bare Ag(111) surface, reaction MoO2Cl2 → MoO2Cl* + Cl* (dissociative adsorption), 1.15 nm² surface cell | r2SCAN+rVV10 (remark: this method missed its lab check on barriers; the saddle may be that of another motion) | activation energy from the start of the reaction path: 0.09 eV | TS energy vs. separated reactants: -0.87 eV | ΔE‡_rev: 0.12 eV | E_a,overall (largest energy increase from any state to a later one): 0.09 eV
Ge (space group Fd-3m), ordered alloy with Si on 1 of 8 Ge sites, neutral Ge7Si cell of symmetry P-43m, in shear on (111) along [11-2], other stresses relaxed | DFT (r2SCAN) (remark: on a k-mesh that may miss the band edges) | calculated bandgap E_g under 33.2% shear deformation (lowest empty minus highest filled level, zero when the guest atom adds free electrons or holes): 0.00 eV | calculated bandgap E_g under 35% shear deformation (lowest empty minus highest filled level, zero when the guest atom adds free electrons or holes): 0.00 eV
ZrO2 with the monoclinic P21/c structure and 6.25% cationic substitution by Ge, ε_xx = ε_yy = -2% referred to the polar phase's (001) plane, this phase's own lowest-energy orientation, one SQS realization, Zr30Ge2O64 | DFT-PBEsol (remark: not checked against measurements) | total energy relative to the ferroelectric orthorhombic (Pca2_1) film: -44.5 meV per formula unit
Ga dangling bond back-bonded to three N atoms near the interface of Si3N4 on the polar faces of GaN, 0.6 Å into the GaN from interface 1, the Ga face, (0001), of GaN against Si3N4, total charge 0, reaction: Ga• + H2 → Ga-H + H | LC-ωPBE + transition-state theory with a kT/h prefactor (remark: one path at one site in one model; the released atom ends up bonded, not free; not checked against measurements) | log10 of the ZPE-corrected forward rate constant in s⁻¹ at 125 °C: 6.7 | log10 of the ZPE-corrected forward rate constant in s⁻¹ at 400 °C: 9.5 | decadic logarithm of the ZPVE-corrected rate constant of the reverse reaction in s⁻¹ at 125 °C: -1.3 | decadic logarithm of the ZPVE-corrected rate constant of the reverse reaction in s⁻¹ at 400 °C: 4.7
amorphous In-Ga-Zn oxide (In:Ga:Zn = 2:2:1), Ga atom (bonded to 4 O at 1.84 to 1.86 Å), defect-free, quenched sample 8 | LAK on r2SCAN geometries (remark: such values missed their lab check; a learned potential made the glass) | ⁷¹Ga quadrupolar coupling constant C_Q: 13.6 MHz
4H-SiC, Ru interstitial, 4H, q = +2 | DFT (r2SCAN) (remark: such values missed their lab check) | initial-state ΔE_B(C 1s) w.r.t. perfect crystal (avg. of 3 atoms at r = 2.2 Å from defect center, lower-valued of 2 site types at this r): 1.53 eV | initial-state C 1s core-level binding energy shift relative to the pristine crystal, averaged over 3 atoms at 2.2 Å from the defect center (higher value of 2 inequivalent site types at that distance): 1.74 eV
Al7BN8 (space group No. 8), Cl interstitial, chemically ordered alloy | DFT (r2SCAN) (remark: the guest may have taken a host atom's site) | net atomic charge of Cl from Bader analysis, defect charge state +2: -0.93 e | net atomic charge of Cl from Bader analysis, defect charge state +1: -0.93 e
greenockite (CdS), Ag atom occupying a Cd lattice site | hybrid DFT (HSE06) (remark: less sure for a partly filled d or f shell; a lower state may be missing) | (0/1−) CTL above the VBM: 0.57 eV | (0/1−) CTL below the CBM: 1.66 eV; vs lab value: CdS (P63mc): defect level above the valence band 260 meV (for Ag, acceptor)
InGaZnO4 (space group No. 10), Sb atom occupying a Ga lattice site, ordered cations, spin moment of 0 μB in the +2 charge state and 1 μB in the +1 charge state | DFT (r2SCAN) (remark: one charge is never the lowest (negative U); this method missed its lab check) | (2+/1+) CTL above the VBM: 1.68 eV | (2+/1+) CTL below the CBM: 0.12 eV
clean NiAl(110) surface after uptake of 4.3 Br atoms/nm², removal of one surface atom as Ni(g), 0.92 nm² surface cell | rev-vdW-DF2//r2SCAN+rVV10 (remark: not checked against measurements; an upper bound) | energy cost of removal at the easiest site found, with any ligands abstracted from the surface: 5.57 eV
near-interface C dangling bond with three Si back-bonds at Al2O3/4H-SiC(0001), interface 2 (Al2O3 on the carbon face, (000-1), of 4H-SiC), 1.1 Å into the 4H-SiC | TASK (remark: one site in one model; the same calculation in HSE06 failed its lab check) | E(0/-1) − E_V in terms of the 4H-SiC valence band edge: 0.77 eV
Wulff shape of antipolar orthorhombic (Pbca) HfO2, long axis a, with water at a chemical potential of -1.0 eV from a free molecule's energy at 0 K, built from the faces (001), (010), (011), (100), (201), (210), (211) | r2SCAN+rVV10 (remark: not checked against measurements) | area share of the (210) faces: 0.0 %
elementary step Rh(CH2CHCH2)* → Rh* + CH2CHCH2* over the (111) facet of rhodium with oxygen preadsorbed at 11.9 atoms nm⁻², surface cell area 1.01 nm² | r2SCAN+rVV10//rev-vdW-DF2 (remark: the same calculation in rev-vdW-DF2 missed its lab check on clean surfaces' barriers; the layer rearranges into a higher form than its reference, and a lower one may exist; the barrier may be too high, as the path starts above the reactants' lowest state; the slab's lower magnetic state isn't used) | activation energy from the adsorbed reactant: 2.61 eV | reverse reaction barrier with respect to separately adsorbed products: 1.90 eV
interstitial H in amorphous In-Ga oxide (In:Ga = 2:1), charge -1, as a hydroxyl whose O is bonded to Ga at 2.15 Å, In at 2.33 Å, In at 2.46 Å, with the next O 2.09 Å from H | DFT (r2SCAN) (remark: a learned potential made the glass; this method's wavenumbers just missed their lab check) | O-H stretching vibration wavenumber without anharmonic correction: 3716 cm^-1 | bond length d(O-H): 0.966 angstrom | Bader charge of H: 0.57 e
CH3(ads) → CH2(ads) + H(ads) on C54-TiSi2(131) (Si/Ti termination, a < b < c) | optB88-vdW//rev-vdW-DF2 (remark: not checked against measurements) | energy of reaction with all species adsorbed separately: 0.06 eV
gaseous GaMe2F, name: fluorodimethylgallium | ωB97X-D3(BJ) | center–ligand internuclear distance R(Ga–C): 1.951 angstrom | R_Ga–F: 1.780 angstrom | C-Ga-C bond angle: 135 deg | angle between the Ga–C and Ga–F bonds: 112 deg
a-Ga-Zn-O (cation ratio Ga:Zn = 1:2), O atom (bonded to 3 Ga; 2.71 Å from the defect) at an O vacancy holding one H (charge -1; as H on metal; the missing O was bonded to 2 Ga and 1 Zn; nearest metals Zn at 1.6 Å, Ga at 1.8 Å, Zn at 3.0 Å, Ga at 3.2 Å and Zn at 3.3 Å) | HSE06 on r2SCAN geometries (remark: such values missed their lab check; a learned potential made the glass; metals trap two of the electrons, and in HSE06 such forms are almost never as stable as charge +1) | ¹⁷O QCC (C_Q): 5.21 MHz
Mo3CoB3 (space group No. 63), structure optimized with r2SCAN, axes chosen so that c > b > a | hybrid DFT (HSE06) | mean Fermi velocity v_F: 3.92 ×10⁵ m/s
an O vacancy holding one H in amorphous Ga-Zn oxide (Ga:Zn = 1:5), charge -1, with H bonded to Zn at 1.77 Å, Zn at 1.80 Å, and 2.60 Å from the nearest O | DFT (r2SCAN) (remark: a learned potential made the glass; this method's wavenumbers just missed their lab check) | highest harmonic wavenumber of H: 1071 cm^-1 | Bader charge of H: -0.46 e
HfO2 on (110)-oriented GaAs, Ga atom (bonded to 4 As at 2.44 to 2.46 Å; 7.1 Å into the GaAs from the interface) in a stack | PBEsol ΔSCF on HSE06 geometries (remark: atoms' shifts narrowly missed their lab check; one small model of the interface) | ΔBE(Ga 2p) vs. the GaAs interior mean: 0.01 eV | initial-state ΔBE(Ga 2p) vs. mean line in the GaAs interior: 0.01 eV | final-state contribution to the Ga 2p core-level shift relative to the mean line inside the GaAs: 0.00 eV
the sublimation 1/2 In2(dmae)2(Me)4(s) → InC6H16NO(g), molecular crystal, space group Pccn, 4 formula units per primitive cell | r2SCAN+rVV10//rev-vdW-DF2 (remark: the same calculation in rev-vdW-DF2 missed its lab check on differences between like compounds) | static sublimation energy without vibrational contributions: 142.5 kJ/mol | subl. enthalpy (298 K, ΔE_static − 2RT approximation): 137.6 kJ/mol
β-Si3N4(0001) surface with 6.0 NH2 and 6.0 NH groups per nm², C atom (bonded to 3 H and N; one of 6 alike) of intact adsorbed Al(NMe2)3, adsorption density 0.67 nm⁻² | PBEsol ΔSCF on r2SCAN+rVV10 geometries (remark: not checked against measurements) | ΔE_B(C 1s) relative to C bonded to 3 H and N in Al(NMe2)3(g): -2.06 eV
monoclinic HfO2(001) on amorphous SiO2, O atom (bonded to 2 Si at 1.63 Å with an angle of 135°; 4.0 Å from the defect's centre; 4.5 Å into the amorphous SiO2 from the interface) at interstitial H (charge +1; 6.7 Å into the amorphous SiO2 from the interface) in a stack | hybrid DFT (HSE06) (remark: one small model of the interface) | ground-state O partial charge from intrinsic atomic orbitals: -0.91 e
wurtzite ZnO with 66.7% Mg on the cation sublattice, (0001) film, ε_xx = ε_yy = -2%, single SQS cell (Mg32Zn16O48), single ferroelectric domain | r2SCAN+rVV10 | clamped-ion term e33^(0): -0.35 C/m² | internal-relaxation part of the piezoelectric stress coefficient e33: 1.64 C/m² | unrelaxed-ion elastic constant C33: 304 GPa
bare Ru(0001), O atom (bonded to 3 Ru of the surface; one of 3 alike) of reacted O3 (split into 3 × O (on Ru)), coverage 0.99 per nm² | RPBE ΔSCF on r2SCAN+rVV10 geometries (remark: not checked against measurements; other products may be lower) | O 1s XPS BE shift (ref. O bonded to O in O3 gas, adsorbate-free surface WF added): -6.44 eV
clean RuAl(110), Ti atom (in Br3Ti; bonded to 3 Br, and to Ru and 2 Al of the surface) of reacted TiBr4 (split into Br3Ti (on Al and Ru) and Br (on Ru)), adsorption density 1.00 nm⁻² | r2SCAN ΔSCF on r2SCAN+rVV10 geometries (remark: not checked against measurements; other products may be lower; less sure for a transition metal in a compound) | Ti 2p3/2 CLS relative to Ti coordinated to 4 Br in an isolated TiBr4 molecule, with the pre-adsorption surface work function added: -4.83 eV | initial-state Ti 2p3/2 CLS vs Ti bonded to 4 Br in TiBr4(g), after adding Φ of the adsorbate-free surface: -1.80 eV | final-state (FS) term of the Ti 2p3/2 CLS (ref. Ti bound to 4 Br in TiBr4 gas, adsorbate-free surface WF added): -3.03 eV
gas-phase reaction SnCl3(iPr-amd) → SnCl3 + iPr-amd, iPr-amd: N,N'-diisopropylacetamidinato | a collision-limit estimate on ωB97M(2)//PBE0-D3(BJ) (remark: not checked against measurements) | log10 k_∞ (s⁻¹), upper bound, 200 °C: -17.1 | log10 k_∞ (s⁻¹), upper bound, 300 °C: -10.5 | log10 k_∞ (s⁻¹), upper bound, 400 °C: -5.8
Ge–O bond cleavage in Ge(GeH3)3–OH (germanium cluster model) by HF in aqueous solution, 3 additional explicit water molecules, 1 M etchant, direct pathway without adduct formation | r2SCAN-D4/SMD//B3LYP-D4 (remark: this method missed its lab check; the change with temperature is unreliable) | decadic logarithm of the Eyring–Polanyi rate per bond in s⁻¹ at 80 °C with etchant at 1 mol dm⁻³: 1.5
polar orthorhombic (Pca21) HfO2 with Al on 6.25% of the cation sites and compensating vacancies on 1.56% of the O sites, ε_xx = ε_yy = 0% referred to the polar phase's (001) plane, this phase's own lowest-energy orientation, one SQS realization, Hf30Al2O63 | HSE06 on r2SCAN+rVV10 geometries (remark: not checked against measurements) | shift of the highest occupied level from its position in the polar Pca2_1 film, using anion alignment: 0.00 eV | conduction-band offset relative to the polar Pca21 film (anion-aligned): 0.00 eV
an isolated pair of neutral B and Ag atoms, lowest electronic state found, relative to the separate atoms | scalar-relativistic LDA (remark: not checked against measurements) | interaction potential at an internuclear distance of 1.5 Å: -0.143 eV | interaction potential at an internuclear distance of 1.6 Å: -1.479 eV | interaction potential at an internuclear distance of 1.8 Å: -2.721 eV
ZnO, N atom occupying an O lattice site, charge +1, spin 1, about C1 symmetry, nucleus: O with 4 Zn at 1.96 to 1.99 Å, 3.15 Å from the atom with the most spin | r2SCAN on HSE06 geometries (remark: this charge is never the stable one) | ¹⁷O quadrupolar coupling constant C_Q: -0.84 MHz | spin density integrated over the atom's Voronoi cell: 0.046 electrons
Sr-Sn co-doped wurtzite GaN with 8.33% Sr and 8.33% Sn on the cation sites, zero stress, one Ga40Sr4Sn4N48 special quasirandom structure (SQS) | DFT (LDA) (remark: not checked against measurements) | a lattice parameter: 3.242 angstrom | unit-cell parameter c: 5.251 angstrom